compound  symmetry  case  functional  remark  transition level below conduction band (+2/+1) [eV]
Nb2O5  P1  O vacancy defect, site 1a at 0.86 0.31 0.41  r²SCAN with HSE06 band edges  further charges may be stable  0.69